Calculated properties

Calculations on WReB (No. 70) with r2SCAN yield a magnetic moment of 0.00 μB/atom.